Simulation summary

| Crystal | Symmetry | Theory | Theoretical direct band gap [eV] |
|---|---|---|---|
| ordered Cd0.25Zn0.75S0.5Te0.5 | P3m1 | HISS+SOC | 1.290 |